First-principles data

[r²SCAN] (010) VNb2TaO8 surface (Imm2, #44), film thickness 6.8 Å (remark: not the ground state): computed band-gap energy = 0.00 eV
[HSE] LiCrSe2 (R-3m), (11-20) surface, 7.3 Å film: computed band-gap energy = 0.94 eV
[GGA-PBEsol] (0001) Au7In6Sb2 surface (P-3m1, #164), film thickness 18.7 Å: computed band-gap energy = 0.00 eV
[HSE12s] (110) Ca2ZnO3 surface (Cmc21, #36), film thickness 11.2 Å (remark: doubtful: the cells may differ in a second way, such as a distortion that only some of them made, so their differences needn't come from the stated change): computed band-gap energy = 3.24 eV
[HSE] SrNiAl2 (R-3m), (11-20) surface, 12.5 Å film: computed band-gap energy = 0.00 eV
[HSE] (001) PdTeI surface (P42/mmc, #131), film thickness 11.2 Å: computed band-gap energy = 0.33 eV
[OFR2] V2MnSi6 (C222, #21): computed band-gap energy = 0.00 eV
[r2SCAN+D3(BJ)] (100) Ti5Zn2Al surface (I4/mmm, #139), film thickness 7.9 Å: computed band-gap energy = 0.00 eV
[HSE] La3BiO3 (C2/m): computed band-gap energy = 1.15 eV
[GGA-PBEsol] Na2CuAs (Cmcm): computed band-gap energy = 0.59 eV
[WC] MoAl (P4/nmm), (100) surface, 8.0 Å film: computed band-gap energy = 0.00 eV
[HSE] (100) BaSrRhO3 surface (C2/m, #12), film thickness 6.5 Å: computed band-gap energy = 0.00 eV
[r²SCAN] (110) MnFe2Pt2Ni surface (P4/mmm, #123), film thickness 3.8 Å (remark: not the ground state): computed band-gap energy = 0.00 eV
[HSEsol] TaMoWAl (I4/mmm, #139): computed band-gap energy = 0.00 eV
[DFT-LDA] WIr2Ga, thin film exposing the (110) face, with a thickness of about 10 Å: computed band-gap energy = 0.00 eV
[HSE12s] In3CuAl3Ge2 (P-62m, #189): computed band-gap energy = 0.00 eV
[r²SCAN] PdPb4 (Ccce, #68): computed band-gap energy = 0.00 eV
[GGA-PBEsol] (001) Ca2FeN2 surface (C2/m, #12), film thickness 5.6 Å (remark: not the ground state): computed band-gap energy = 0.00 eV
[HSE] sodium hexafluoroscandate (Na3ScF6) (P21/c, #14): computed band-gap energy = 9.14 eV
[GGA-PBEsol] (100) Hf2TaMoSi2 surface (Pmn21, #31), film thickness 7.0 Å: computed band-gap energy = 0.00 eV
[HSE] (100) Sc2Pd2Ag surface (P4/mbm, #127), film thickness 3.7 Å: computed band-gap energy = 0.00 eV
[r²SCAN] NbNi (P4/mmm), (101) surface, 13.2 Å film: computed band-gap energy = 0.00 eV
[HSE] (100) Ca3PdZn8 surface (C2/m, #12), film thickness 8.7 Å: computed band-gap energy = 0.00 eV
[r2SCANh] Ag2InAsSe4 (Aem2, #39): computed band-gap energy = 1.83 eV